Computed values

aqueous-phase scission of the aluminum–oxygen bond in Al(OH)$_{2}$(H$_{2}$O)-OAl(OH)$_{2}$(H$_{2}$O) (a molecular model for Al$_{2}$O$_{3}$) by HCl, 3 extra explicit H2O, [preassociated etchant] = 1 M, via initial coordination of the entering group to the metal
functional: ωB97M-V/SMD//B3LYP-D4
remark: this method missed its lab check; the vibrations don't confirm a saddle; includes the metal's uptake of water; the metal may hold too few waters; forms with a further bridge, which can be much lower, were left out
electronic energy change from the isolated reactants to transition state 2 (Al-O bond dissociation): -79.8 kJ mol⁻¹